| compound | space group | case | theory | remark | result |
|---|---|---|---|---|---|
| silicon (100)-(2×1) with a single hydrogen on each dimer atom | - | etch step F2(g) → F (on a further Si) + F (on its neighbour Si), with the surface's Si-Si and Si-Si parted (the first reaction of F2 near the Si-Si back bond of (*Si)2(*SiH)SiH), 1.18 nm² surface cell | RPBE//r2SCAN+rVV10 | not checked against measurements | product energy with respect to the separated reactants -5.22 eV |
| clean Ge(001)-2×1 | - | reaction SiH4(g) → SiH3* + H* (dissociative adsorption) at neighbouring atoms of two dimers in one row (bare Ge and bare Ge), 2.56 nm² cell | transition-state theory on RPBE//r2SCAN+rVV10 | r2SCAN+rVV10 missed its lab check on barriers; a lower path may exist | log10 of the gas-surface reaction rate in s⁻¹ per free site at a reactant gas pressure of 1 Torr and 300 °C -3.4; log10 of the gas-surface reaction rate in s⁻¹ per free site at a reactant gas pressure of 1 Torr and 400 °C -2.5; log10 of the gas-surface reaction rate in s⁻¹ per free site at a reactant gas pressure of 1 Torr and 500 °C -1.7 |
| amorphous Si$_3$N$_4$, surface groups: 4.3 NH$_2$/nm² + 4.3 NH/nm² | - | reaction N-H* + Ru(PhEt)(Et-chd) → N-Ru(Et-chd)(PhEt·H)* (Ru(PhEt)(Et-chd) = (1-ethyl-1,4-cyclohexadiene)(ethylbenzene)ruthenium), 1.16 nm² supercell, gas pressure 10 Pa | transition-state theory on HSE06-D3(BJ)//r2SCAN+rVV10 | r2SCAN+rVV10 missed its lab check on sticking probabilities; a lower path may exist; crowded by its periodic images; its edge-sharing tetrahedra may be unusually reactive; one patch of a glass that a learned potential made; the adsorbed and transition states count from slightly different forms of the surface; the reference surface relaxed to a lower form; the slab has a lower form; with estimated vibrations | log10 k$_{fwd}$ (k$_{fwd}$ in s⁻¹, adsorbed reactant) at 250 °C -7.7 |
| gaseous AlMe(OiPr)⁺ | - | singlet, cation of: isopropoxo(methyl)aluminium | ωB97X-D3(BJ) | - | aluminum–carbon distance (centre to ligand) 1.902 Å; interatomic distance d(Al-O) 1.597 Å; C–Al–O interatomic angle 179 ° |
| gaseous methylaluminium (AlMe) | - | Al atom (bonded to C), isolated molecule | r2SCAN ΔSCF on r2SCAN+rVV10 geometries | its lab check passed, but lacked some of these elements | Al 2p3/2 binding energy shift relative to Al bonded to 3 Cl in gas-phase AlCl$_3$ -1.82 eV; initial-state term of ΔE$_B$(Al 2p3/2) relative to Al attached to 3 Cl in AlCl$_3$ gas -2.39 eV; final-state contribution to the Al 2p3/2 core-level shift relative to Al bonded to 3 Cl in gas-phase AlCl$_3$ 0.57 eV |
| cubic BAs | - | indium at the boron position (InB), zero net charge | HSE06 (partly with r2SCAN force constants) + T-matrix and Boltzmann transport | the same calculation in r2SCAN missed its lab check; from a small supercell, whose images affect the defect strongly | defect concentration giving Δκ$_L$/κ$_L$,0 = −10% at 300 K 4.3e+17 cm^-3; defect concentration giving Δκ$_L$/κ$_L$,0 = −50% at 300 K 4.5e+18 cm^-3 |
| monoclinic HfO$_2$ | P2$_1$/c, monoclinic | vacant oxygen site adjacent to lanthanum at the hafnium position (VO–LaHf), O site with 3 Hf ligands, mean bond length 2.08 Å, net spin moment 1 μB when the charge is +2 and 0 μB when it is +1 | DD-r2SCAN + one-dimensional multiphonon theory with HSE06 coupling | the host also self-traps holes; from an extrapolated curve; such values missed their lab check badly, and real capture can be far faster | hole capture cross section by direct multiphonon emission at 300 K for the defect in charge state +1 2.1e-17 cm² |
| ZrCo$_3$B$_2$ | P6/mmm, hexagonal | - | HSE | not checked against measurements; the lattice has imaginary phonons at 295 K in one or more functionals; this method has a lower state, which isn't used | spin-summed Fermi surface area 23.7 Å⁻²; ⟨v$_F$⟩ 6.74 ×10⁵ m/s; density of states at the Fermi level 0.240 states/(eV atom) |
| uncovered (110) face of molybdenum | - | surface Mo atom (bonded to 10 Mo, and to N and Hf of the adsorbate; 0.1 Å above the adsorbate-free surface's top heavy atom) beside intact adsorbed Hf(NMe2)4, surface coverage 0.89 nm⁻² | r2SCAN ΔSCF on r2SCAN+rVV10 geometries | its lab check passed, but had no case like this | Mo 3d5/2 core-level binding energy relative to E$_F$ (calibrated against one experimental peak) 227.71 eV; binding energy offset of the molybdenum 3d5/2 photoemission peak from the substrate's own peak -0.18 eV; initial-state contribution to the Mo 3d5/2 core-level shift relative to the substrate peak -0.09 eV; Mo 3d5/2 core-level shift from the substrate line (final-state part only) -0.09 eV |
| amorphous InGaZnO4 of low density (5.24 g/cm³) | - | Zn atom (neighbours O at 1.97, 1.97 and 2.02 Å; H at 1.64 Å; nearest metal Zn at 3.10 Å; 1.64 Å from the defect) at interstitial H (charge -1; as H on metal; nearest metals Zn at 1.6 Å, In at 2.0 Å, Ga at 2.9 Å, Ga at 3.1 Å and In at 3.3 Å) | r²SCAN | such values missed their lab check; a learned potential made the glass; usually not the lowest form at this charge | ⁶⁷Zn NMR quadrupolar coupling parameter C_Q 9.7 MHz; quadrupolar asymmetry 0.20 |
| near-interface Ge2O≡Ge• center with added Cl in SiO$_2$/Ge(001) | - | 0.6 Å deep in Ge, measured from interface 1 | r²SCAN | one site in one model; shallow levels aren't counted; a lower structure may be missing | charge state stable for all Fermi levels in the Ge band gap 0.00 e |
| aqueous SiF$_3$-CH(SiH$_3$)$_2$ + H2O reaction (Si–C cleavage, cluster model of SiC or SiCO) | - | associative reaction in pure water with 3 more waters included explicitly | r2SCAN-D4/SMD//B3LYP-D4 | this method missed its lab check | Gibbs free energy of the reactant complex relative to the separated reactants at 25 °C 19.0 kJ/mol; Gibbs energy of the first transition state relative to the separated reactants (2 Si-O bonds form, 25 °C) 68.5 kJ/mol; free energy ΔG of the reaction intermediate referenced to infinitely separated reactants (adduct, 25 °C) 35.2 kJ/mol; Gibbs free energy change ΔG on going from the separated reactants to the second TS (Si–C scission and hydrogen transfer) at 25 °C 127.5 kJ/mol; Gibbs free energy change from the separated reactants to the product complex at 25 °C -61.3 kJ/mol |
| AlN(0001) with 3/4 ML NH$_2$ and 1/4 ML NH$_3$ on the top-layer Al atoms | - | reaction Ru(C6H6)(chd) → Ru(C6H6)* + chd (Ru(C6H6)(chd) = (benzene)(1,3-cyclohexadiene)ruthenium), 1.00 nm² supercell, gas pressure 10 Pa | transition-state theory on rev-vdW-DF2//r2SCAN+rVV10 | this method missed its lab check on sticking probabilities; a lower path may exist; a spin crossing wasn't calculated; the path was followed in a higher electronic state; the polar slab has an unscreened field | lg(r$_{net}$ / s⁻¹) per site, competing pathways excluded, T = 150 °C -26.7; lg(r$_{net}$ / s⁻¹) per site, competing pathways excluded, T = 250 °C -21.4; lg(r$_{net}$ / s⁻¹) per site, competing pathways excluded, T = 350 °C -17.7; lg(r$_{net}$ / s⁻¹) per site, competing pathways excluded, T = 450 °C -15.1 |
| gaseous MoOBr | - | name: bromooxomolybdenum | ωB97M-V//ωB97X-D3(BJ) | - | 2S+1 (ground state) 4 |
| gaseous InF3(py) | - | name: trifluoro(pyridine)indium | ωB97M-V//ωB97X-D3(BJ) | - | C 2p contribution to the orbital occupied by the extra electron at the optimized anion geometry 74 %; N 2p contribution to the orbital occupied by the extra electron at the optimized anion geometry 23 %; root-mean-square orbital radius r$_{rms}$ of the excess electron (relaxed anion) 2.0 Å |
| TiN | Fm-3m | neutral Ti vacancy, removed Ti referred to the pure element | r2SCAN+rVV10 on rescaled r2SCAN geometries | not checked against measurements | ΔE$_f$ 3.24 eV |